| crystal | space group | observed | functional | formation energy per atom [eV/atom] |
|---|---|---|---|---|
| N₂NaTa | R3̄m, no. 166 | - | r2SCAN+rVV10 | -1.16 |
| GdK₃O₆Sc₂ | C2/m, no. 12 | - | DFT-r2SCAN | -2.97 |
| ordered OsSiTe₀.₅Se₀.₅ | P2₁, no. 4 | - | DFT-PBEsol | -0.21 |
| Ba₄Ni₄O₂₈P₇Si | P1, no. 1 | - | r2SCAN+U | -2.59 |
| Ga₁₈TaTi₆Zn₃ | P4mm, no. 99 | - | OFR2 | -0.34 |
| AsB₂P | P4̄m2, no. 115 | - | r2SCAN+rVV10 | -0.29 |
| As₅La₃O₁₂ | R3, no. 146 | - | DFT-HSE06 | -2.18 |
| GaO₆Pt₂ | P4₂/mnm, no. 136 | - | DFT-r2SCAN | -1.00 |
| BC8 Sn | - | Sn (grey, Fd-3m): formation enthalpy -2.09 kJ/mol, or -0.0217 eV/atom (298 K, relative to white Sn) | DFT-PBEsol | 0.09 |
| perovskite O₃ScSm | - | - | DFT-r2SCAN | -3.83 |
| Hf₂LiSe₆Zr | P3̄1m, no. 162 | - | DFT-r2SCAN | -1.56 |
| KLiTa₄Te₃ | Cmcm, no. 63 | - | DFT-r2SCAN | -0.57 |
| LiBeSb | P63mc | - | DFT-r2SCAN | -0.33 |
| AsFe₃O₇ | R3m, no. 160 | - | DFT-r2SCAN | -1.54 |
| AlCuMg₈Te₁₆Zn₆ | I4̄2m, no. 121 | - | DFT-r2SCAN | -0.77 |
| Cs6CaGe8 | Pa-3 | - | DFT-r2SCAN | -0.34 |
| GeOs₅Ti₄ | P4/m, no. 83 | - | DFT-r2SCAN | -0.65 |
| Ge6SiTe7 | R-3 | - | r2SCAN+rVV10 | -0.04 |
| Ga₁₀GeRu₁₂Ta₃ | Amm2, no. 38 | - | DFT-r2SCAN | -0.49 |
| CaO₅Pd₂ | P1̄, no. 2 | - | DFT-r2SCAN | -1.25 |
| TlTi6O4N4 | P21/m | - | DFT-r2SCAN | -2.30 |
| PbGa2O4 | Ama2 | - | DFT-HSE06 | -1.71 |
| AsFeO₃ | C2/m, no. 12 | - | r2SCAN+U | -1.46 |
| GaGe₅NaNi₃₄Zn₂₃ | Amm2, no. 38 | - | DFT-r2SCAN | -0.20 |